{"formula": "Si", "case": "Fe_Si, charge -1, spin 5/2, about Td symmetry, nucleus: Fe with 4 Si at 2.39 Å, part of the defect and with the most spin", "xc": "r2SCAN on HSE06 geometries", "remark": "transition-metal guests' couplings missed their lab check; the orbital term is left out, and may be large", "isotropic ⁵⁷Fe hyperfine coupling constant A_iso [MHz]": -1.22, "iron-57 axial hyperfine constant (A∥ − A_iso)/2 [MHz]": 0.00}